DFT results

Calculations on Zr2FeNiSb2 [R3m] with DFT (r2SCAN) yield a square root of the c-axis mean-square displacement (MSD) of Sb at 298 K of 0.063 Å and an rms thermal displacement of Sb atoms normal to the c axis at 298 K of 0.063 Å. With r²SCAN+SOC, we obtain for hole transport in delafossite CuTaN2 [R-3m] (remark: The undoped crystal's own electrons and holes change the coefficient by 10 μV/K or more up to 10¹⁸ per cm³ at 600 K and up to 10¹⁹ at 900 K, and the second set's often at heavier doping and lower temperature too. Those values hang on the gap, and on giving electrons and holes the same relaxation time. r2SCAN usually makes a gap too narrow. HSE06 gives these bands a gap of 1.45 eV) a Seebeck coefficient at 900 K and a carrier concentration of 1e+18 cm⁻³ of 38 μV/K, a Seebeck coefficient at 900 K and a carrier concentration of 1e+19 cm⁻³ of 418 μV/K, a Seebeck coefficient at 900 K and a carrier concentration of 1e+20 cm⁻³ of 307 μV/K and a Seebeck coefficient at 900 K and a carrier concentration of 1e+21 cm⁻³ of 185 μV/K. Calculations on CsAsOF4 [P21/c] with DFT (r2SCAN) yield a highest LO frequency of the IR-active modes of 733 cm-1. With DFT-PBEsol, we obtain for FeCo [Fd-3m] an intrinsic resistivity at 300 K of 3 uOhm cm. In experiments on FeCo (phase not stated), the resistivity is 7 μΩ cm (298 K, V-free equiatomic alloy). Calculations on HP2-SiS2 [P21/c] with hybrid DFT (HSE06) yield a high-frequency dielectric constant of 4.32, an index of refraction of 2.08, a birefringence magnitude of 0.097, a normal-incidence reflectance below the band gap of 0.123 and an electronic polarisability of 8.57 Å³ per formula unit. With r²SCAN and r²SCAN+rVV10, we obtain for AgAlSiSe4 [I-4] a no of 2.536 and a nc of 2.490. With DFT (r2SCAN), we obtain for Cu4HfSe4 [I-42m] an avg. on-site spring constant k of Cu of 57 N/m, an avg. on-site spring constant k of Hf of 281 N/m and an avg. on-site spring constant k of Se of 138 N/m. With HSE06+SOC, we obtain for mobile electrons in BaAs2 [Pc] a Seebeck coefficient at 900 K and a carrier concentration of 1e+18 cm⁻³ of -319 μV/K, a Seebeck coefficient at 900 K and a carrier concentration of 1e+19 cm⁻³ of -408 μV/K, a Seebeck coefficient at 900 K and a carrier concentration of 1e+20 cm⁻³ of -236 μV/K and a Seebeck coefficient at 900 K and a carrier concentration of 1e+21 cm⁻³ of -106 μV/K.